GGA-PBEsol gives H on the C site (H$_{C}$) (site 1 of 2) in Hf$_4$NbC$_2$N$_3$ in Cm (substituted fraction x = 1/6) a density of states within about 0.4 eV of the Fermi energy of 0.312 states/eV per atom.